The (111) surface of VPt3 in Pm-3m (6.8 Å film) was studied in PBEsol, where its work function equals 5.35 eV. Within PBE, ZrVMnOs (110) in No. 216 (6.6 Å slab) (remark: doubtful) is found to have a work function of 4.36 eV.